W₃V [P4/mmm] by PBEsol -> c33 506.1 GPa, c44 127.4 GPa, Voigt-Reuss-Hill Poisson ratio ν_VRH 0.302, longitudinal wave velocity of the polycrystalline aggregate 5.360 km s⁻¹, transverse wave speed cT in a polycrystalline solid 2.855 km s⁻¹, Debye temperature from elastic constants 384.9 K
TiNi₂Si₂ [I4/mmm] by LDA (VWN) -> theoretical electronic band gap 0.00 eV
SrGaB₂O₆ [R-3], (0001) in-plane biaxial strain of +1%, no out-of-plane cell relaxation by MVS -> theoretical electronic band gap 0.00 eV
SrCu2Al3 [P6/mmm] by HSE06 -> ΔHf -0.30 eV/atom